Computed values

Sc,Nb-codoped polar orthorhombic Hf0.5Zr0.5O2 (Pca2₁) with 12.5% Sc and 12.5% Nb on the cation sites, stress-free, one quasi-random Hf12Zr12Sc4Nb4O64 cell, uniform polarization reversal with the polar and spacer layers swapping roles by r²SCAN+rVV10 => anion switching displacement relative to the cations (mean) 0.574 Å, effective charge of an anion over its travel -1.97 e
polar orthorhombic (Pca21) Hf0.5Zr0.5O2 with Sc on 6.25% of the cation sites and compensating vacancies on 1.56% of the O sites, (001) film at +1% biaxial strain, one quasi-random Hf15Zr15Sc2O63 cell, uniform polarization reversal with the polar and spacer layers swapping roles by r²SCAN+rVV10 => anion switching displacement relative to the cations (mean) 0.522 Å, effective charge of an anion over its travel -1.92 e
polar orthorhombic (Pca21) Hf0.5Zr0.5O2 with Y on 6.25% of the cation sites and compensating vacancies on 1.56% of the O sites, (001) film at +2% biaxial strain, one quasi-random Hf15Zr15Y2O63 cell, uniform polarization reversal with oxygen crossing the cation planes, through Pbcm by r²SCAN+rVV10 => anion switching displacement relative to the cations (mean) 0.734 Å, effective charge of an anion over its travel -2.08 e
Lu-substituted wurtzite GaN (16.7% cation-site substitution), (0001) film at +1% biaxial strain, one quasi-random Ga40Lu8N48 cell, uniform polarization reversal through the layered hexagonal structure by r²SCAN+rVV10 => anion switching displacement relative to the cations (mean) 1.196 Å, effective charge of an anion over its travel -3.03 e
polar orthorhombic (Pca21) Hf0.5Zr0.5O2 with Y on 6.25% of the cation sites, Ge on 3.12% of the cation sites and compensating vacancies on 1.56% of the O sites, stress-free, one quasi-random Zr15Hf14Y2GeO63 cell, uniform polarization reversal with oxygen crossing the cation planes, through Pbcm by r²SCAN+rVV10 => anion switching displacement relative to the cations (mean) 0.740 Å, effective charge of an anion over its travel -2.02 e
Pca2_1 ZrO2:Al with 6.25% Al on the cation sublattice and 1.56% compensating plus 1.56% uncompensated V_O on the O sublattice, stress-free, one quasi-random Zr30Al2O62 cell, uniform polarization reversal with the polar and spacer layers swapping roles by r²SCAN+rVV10 => anion switching displacement relative to the cations (mean) 0.459 Å, effective charge of an anion over its travel -2.00 e
polar orthorhombic (Pca21) Hf0.5Zr0.5O2 with Gd on 6.25% of the cation sites and compensating vacancies on 1.56% of the O sites, (111) film at -3% biaxial strain, one quasi-random Hf15Zr15Gd2O63 cell, uniform polarization reversal with oxygen crossing the cation planes, through Pbcm by r²SCAN+rVV10 => anion switching displacement relative to the cations (mean) 0.637 Å, effective charge of an anion over its travel -2.03 e
polar orthorhombic (Pca21) HfO2 with Yb on 12.5% of the cation sites and compensating vacancies on 3.12% of the O sites, stress-free, one quasi-random Hf28Yb4O62 cell, uniform polarization reversal with the polar and spacer layers swapping roles by r²SCAN+rVV10 => anion switching displacement relative to the cations (mean) 0.492 Å, effective charge of an anion over its travel -1.96 e
Pca2₁ ZrO2 with 6.25% Te on the cation sites, stress-free, one quasi-random Zr30Te2O64 cell, uniform polarization reversal with the polar and spacer layers swapping roles by r²SCAN+rVV10 => anion switching displacement relative to the cations (mean) 0.559 Å, effective charge of an anion over its travel -1.89 e
polar orthorhombic HfO2 (space group Pca2_1) with 3.12% of the cations replaced by Ta and 1.56% of the anions replaced by N, stress-free, one quasi-random Hf31TaO63N cell, uniform polarization reversal with oxygen crossing the cation planes, through Pbcm by r²SCAN+rVV10 => anion switching displacement relative to the cations (mean) 0.686 Å, effective charge of an anion over its travel -2.04 e
Pca2₁ Hf0.5Zr0.5O2 with 6.25% Ce on the cation sites, (111) film at +3% biaxial strain, one quasi-random Hf15Zr15Ce2O64 cell, uniform polarization reversal with the polar and spacer layers swapping roles by r²SCAN+rVV10 => anion switching displacement relative to the cations (mean) 0.479 Å, effective charge of an anion over its travel -1.93 e
polar orthorhombic (Pca21) HfO2 with Fe on 6.25% of the cation sites and compensating vacancies on 1.56% of the O sites, stress-free, one quasi-random Hf30Fe2O63 cell, uniform polarization reversal through the tetragonal structure by r²SCAN+rVV10 (remark: the tetragonal structure is distorted) => anion switching displacement relative to the cations (mean) 0.540 Å, effective charge of an anion over its travel -1.94 e